Computed values

Al<sub>2</sub>CuAgSe<sub>4</sub> (space group I-42m, tetragonal) / DFT (PBEsol) (remark: without LO-TO splitting) / highest optical phonon frequency at Γ: 378 cm^-1
RbLiCaSe2 (space group I-4m2) / DFT (PBEsol) (remark: without LO-TO splitting) / highest optical phonon frequency at Γ: 317 cm^-1